{"compound": "amorphous HfO2", "system": "reaction Hf-O + H2O → Hf-OH + H-O of one molecule with one Hf-O bond, at one 2.21 Å bond picked as typical, with the attacked Hf bonded to 6 O, and the leaving O to 4 Hf at angles of 92°, 97° and 121° to the bond, before the molecule comes", "method": "r2SCAN+rVV10", "remark": "a learned potential made the glass", "Bader effective charge of the Hf being attacked [e]": 2.61, "Bader charge on the leaving O atom [e]": -1.35}